Calculated properties

Within HSEsol, Mo2S2SeTe [#8] (+2% biaxial strain in the (100) plane) is found to have a theoretical minimum direct energy gap of 1.503 eV.
Sc3RuAg2 [P4/mmm] (+2% uniaxial strain along [001]) was studied in HSEsol, where its DOS near EF (about ±0.2 eV) equals 0.512 states/eV per atom, its E_strained − E_unstrained equals 2.320 meV/atom and its uniaxial stress (+ tensile, − compressive) equals 2.183 GPa.
Within DFT (r2SCAN), Ni2SnSb [#187] (-1.2% biaxial strain in the (0001) plane) is found to have a lattice strain perpendicular to the (0001) planes of 1.340 %.
Within DFT-PBEsol, Hf4PdGa [#97] is found to have a lowest q = 0 optical phonon frequency ν_opt (minus sign if imaginary) of 72.01 cm⁻¹, an ab-plane electron-phonon resistivity at 300 K of 191.3 uOhm cm, a 300 K lattice-scattering resistivity along c of 46.79 uOhm cm, an electron-phonon coupling constant λ of 0.766 and an electronic mean free path ℓ at 300 K of 2.143 nm.